DFT results

Pt<sub>2</sub>MnGa (I4/mmm) by r2SCAN+SOC -> magnetic anisotropy constant K -3.53 MJ/m³, E<sub>MCA</sub> -1.3 meV per magnetic atom
Ca<sub>2</sub>AlCrO<sub>5</sub> (Ima2) by r2SCAN+SOC -> magnetic anisotropy constant K 0.025 MJ/m³, E<sub>MCA</sub> 0.016 meV per magnetic atom
MnPd<sub>5</sub>In<sub>4</sub> (P4/mmm) by r2SCAN+SOC -> magnetic anisotropy constant K -0.11 MJ/m³, E<sub>MCA</sub> -0.12 meV per magnetic atom
Mn<sub>2</sub>Pd<sub>9</sub>Au (P4/mmm) by r2SCAN+SOC -> magnetic anisotropy constant K -0.45 MJ/m³, E<sub>MCA</sub> -0.25 meV per magnetic atom
CaLaMg2Co (P4/mmm) by r2SCAN+SOC -> magnetic anisotropy constant K 0.11 MJ/m³, E<sub>MCA</sub> 0.091 meV per magnetic atom
SrLaNi10 (Pmmm) by r2SCAN+SOC -> magnetic anisotropy constant K 0.56 MJ/m³, E<sub>MCA</sub> 0.059 meV per magnetic atom, anisotropy field 4.8 T, magnetic hardness parameter κ 2.85, BH_max limit 17 kJ/m³
inverse trirutile Cr<sub>2</sub>WO<sub>6</sub> by r2SCAN+SOC -> magnetic anisotropy constant K -0.027 MJ/m³, E<sub>MCA</sub> -0.0079 meV per magnetic atom
Co<sub>3</sub>PdPt<sub>4</sub> (Cmmm) by r2SCAN+SOC -> magnetic anisotropy constant K 4.95 MJ/m³, E<sub>MCA</sub> 1.1 meV per magnetic atom, anisotropy field 15 T, magnetic hardness parameter κ 2.92, BH_max limit 145 kJ/m³